First-principles data

Sn₂PbS₃ (space group P3̄m1, no. 164), (101̄0) slab, 10.8 Å film by GGA-PBE → specific surface energy 0.25 J/m2
Sc₂S₂Se (space group I4̄m2, no. 119), (100) slab, 11.3 Å film by LDA → specific surface energy 0.60 J/m2
sinoite (Si₂N₂O), (010) slab, 8.3 Å film by r²SCAN (remark: doubtful: it includes the strain energy of another functional's geometry) → specific surface energy 2.28 J/m2
TiMoN2O2 (space group C2/m), (001) surface, 6.3 Å film by GGA-PBEsol → specific surface energy 0.74 J/m2
Nb₄V₂C₃ (space group C2/m, no. 12), (110) slab, 12.0 Å film by r²SCAN (remark: doubtful: it includes the strain energy of another functional's geometry) → specific surface energy 3.19 J/m2
LaNbO4 (space group I41/a), (001) surface, 8.8 Å film by rev-vdW-DF2 (remark: doubtful: it includes the strain energy of another functional's geometry) → specific surface energy 0.91 J/m2
SnGeSeTe (space group R3m, no. 160), (112̄0) slab, 8.3 Å film by r2SCAN+rVV10 (remark: doubtful: it includes the strain energy of another functional's geometry) → specific surface energy 0.36 J/m2
MoPt2-type VPt₂ (space group Immm, no. 71), (001) slab, 4.2 Å film by r²SCAN (remark: doubtful: it includes the strain energy of another functional's geometry) → specific surface energy 2.50 J/m2
L1₁-ordered PtCu, (101̄0) slab, 5.5 Å film by LDA (remark: doubtful: it includes the strain energy of another functional's geometry) → specific surface energy 2.65 J/m2
half-Heusler ScPdSb (space group F-43m), (110) surface, 11.1 Å film by WC (remark: doubtful: it includes the strain energy of another functional's geometry) → specific surface energy 1.43 J/m2
Pt₂AuAg (space group C2/m, no. 12), (010) slab, 7.0 Å film by EAM (force field) → specific surface energy 1.73 J/m2
trigonal BaSi₂ (space group P3̄m1, no. 164), (112̄0) slab, 10.2 Å film by r²SCAN → specific surface energy 0.48 J/m2
LiAgF2 (space group I-42d), (110) surface, 9.2 Å film by PET-OMat-S (machine-learned potential) → specific surface energy 0.30 J/m2
Ga₂Al₃P₄As (space group R3m, no. 160), (112̄0) slab, 7.9 Å film by PET-OMat-S (machine-learned potential) → specific surface energy 0.77 J/m2
SrPbZrTiO6 (space group I-4), (100) surface, 5.7 Å film by MACE-MPA-0 (machine-learned potential) → specific surface energy 0.63 J/m2
B20 CoSi (space group P213), (001) surface, 8.9 Å film by r²SCAN (remark: doubtful: it includes the strain energy of another functional's geometry) → specific surface energy 2.11 J/m2
TiGeSi (space group Imm2), (010) surface, 7.0 Å film by vdW-DF-C09 (remark: doubtful: it includes the strain energy of another functional's geometry) → specific surface energy 1.98 J/m2
AlN, (101̄0) slab, 5.4 Å film by r²SCAN (remark: doubtful: it includes the strain energy of another functional's geometry) → specific surface energy 2.25 J/m2
D019 Mg₀.₂₅Cd₀.₇₅, (0001) slab, 5.0 Å film by GGA-PBE (remark: doubtful: it includes the strain energy of another functional's geometry) → specific surface energy 0.35 J/m2
CuPt-ordered GaAlAs2 (space group R3m), (11-20) surface, 6.0 Å film by PET-MAD-S 1.6 (machine-learned potential) → specific surface energy 0.82 J/m2
IrPd₂NiGe₂ (space group P4/nmm, no. 129), (100) slab, 7.4 Å film by r²SCAN (remark: doubtful: it includes the strain energy of another functional's geometry) → specific surface energy 1.49 J/m2
PtPdGeSi (space group Pmc21), (010) surface, 6.1 Å film by GGA-PBEsol → specific surface energy 1.76 J/m2
ordered W₀.₅Mo₀.₅Si₂ (space group P2₁/m, no. 11), (010) slab, 4.5 Å film by SevenNet-l3i5 (machine-learned potential) → specific surface energy 1.37 J/m2
trigonal Li₂ZrF₆, (101̄0) slab, 4.3 Å film by LAK (remark: doubtful: it includes the strain energy of another functional's geometry) → specific surface energy 0.46 J/m2
ZnSiN₂ (space group R3m, no. 160), (112̄0) slab, 7.6 Å film by GGA-PBE → specific surface energy 0.99 J/m2
ordered Si₂.₅Ge₁.₅C (space group Cm, no. 8), (010) slab, 7.1 Å film by LDA (remark: doubtful: it includes the strain energy of another functional's geometry) → specific surface energy 1.11 J/m2
Fe₂Co₃ (space group I4/mmm, no. 139), (001) slab, 14.2 Å film by MACE-MPA-0 (machine-learned potential) → specific surface energy 2.50 J/m2
matlockite-type BaFI, (100) slab, 11.5 Å film by RPBE (remark: doubtful: it includes the strain energy of another functional's geometry) → specific surface energy 0.17 J/m2
Si3C2Ge (space group I-4m2), (100) surface, 9.8 Å film by GGA-PBE (remark: doubtful: it includes the strain energy of another functional's geometry) → specific surface energy 0.97 J/m2
PtPdSi₂ (space group Pmc2₁, no. 26), (110) slab, 9.2 Å film by PET-OMat-S (machine-learned potential) → specific surface energy 1.01 J/m2
GaNbO₄ (space group C2/m, no. 12), (110) slab, 7.2 Å film by GGA-PBE (remark: doubtful: it includes the strain energy of another functional's geometry) → specific surface energy 0.53 J/m2
NbRu₂Ti (space group Fm3̄m, no. 225), (110) slab, 6.6 Å film by GGA-PBEsol → specific surface energy 2.46 J/m2